crystal	case	method	result
gaseous Ru(OAc)2	-	PBE0-D3(BJ)	Ru-O distance (centre to ligand) 2.070 Å; intrinsic atomic orbital charge on the central Ru 0.94 e; Bader charge on the central Ru 1.19 e
gaseous Ru(OMe)⁺	quintet, cation of: methoxoruthenium	ωB97X-D3(BJ)	Ru-O distance 1.800 Å
gaseous RuO3	name: ruthenium trioxide	ωB97X-D3(BJ)	Ru-O distance (center to ligand) 1.655 Å; O-Ru-O angle 120 degrees
gaseous RuOBr3	name: tribromooxoruthenium	ωB97X-D3(BJ)	Ru-O distance 1.619 Å; shortest Ru-Br distance (center to ligand) 2.326 Å; longest Ru-Br distance (center to ligand) 2.344 Å; smallest Br-Ru-Br angle 96 degrees; largest Br-Ru-Br angle 112 degrees; smallest Br-Ru-O angle 109 degrees
product complex of the gas-phase silylation Ru(acac)2(CO)2 + SiH4 → Ru(SiH3)(acac)(CO)2 + Hacac	singlet; Hacac: acetylacetone (enol), acac: acetylacetonate	ωB97X-D3(BJ)	Ru-O distance (bond that the reaction breaks) 2.16 Å; Ru-O Mayer bond order (bond that the reaction breaks) 0.20; H-Si distance (bond that the reaction breaks) 3.71 Å; H-Si Mayer bond order (bond that the reaction breaks) 0.00; Ru-Si distance (bond that the reaction forms) 2.36 Å; Ru-Si Mayer bond order (bond that the reaction forms) 0.97
gas-phase reaction Ru(EtCp)(dmpd) + C6H5OH → Ru(OC6H5)(dmpd) + EtCpH	second reactant: a molecular model of a phenolic hydroxyl; surface modeled: an oxidised carbon mask, or a resist; EtCpH: 1-ethylcyclopentadiene, dmpd: 2,4-dimethylpentadienyl	ωB97X-D3(BJ)	Ru-O distance (new bond in the first product) 1.89 Å; Ru-O Mayer bond order (new bond in the first product) 0.65; Hirshfeld charge on the Ru in the first product 0.44 e; H-C distance (new bond in the second product) 1.11 Å; H-C Mayer bond order (new bond in the second product) 0.92
gaseous RuOF2⁻	doublet, anion of: difluorooxoruthenium	ωB97X-D3(BJ)	Ru-O distance 1.655 Å; Ru-F distance (center to ligand) 1.928 Å; F-Ru-F angle 110 degrees; F-Ru-O angle 125 degrees